Simulation summary

Q: What does r²SCAN give for CuPo (F-43m)?
A: The theoretical density is 8.201 g/cm3, the average nearest-neighbor distance ⟨dNN⟩ is 2.617 Å, the lattice constant a is 6.043 Å and the mean Cu-site bond distance (CN = 4) is 2.617 Å.